r2SCAN meta-GGA predicts that the FeCoAl$_{2}$ (101) surface (P4/mmm, No. 123) has a specific surface energy of 2.37 J/m^2. RPBE predicts that the Ni$_{8}$Ge (301) surface (I4/mmm, No. 139) has an energy of oxygen adsorption with the revised Perdew–Burke–Ernzerhof (RPBE) functional of 0.187 eV. the study of a defect (r2SCAN+rVV10, against HSE06's band edges) gives Sn at the Bi position in anti-Ruddlesden–Popper Ca$_{4}$Bi$_{2}$O an energy of formation of the defect with the Fermi energy at the gap centre, in the growth limit that favours it of 0.25 eV and a defect formation energy at mid-gap on the lowest-energy site under the most favorable growth conditions of 0.25 eV. r2SCAN meta-GGA gives Hf5N4 (R-3m) a volume of 12.8 Å3/atom.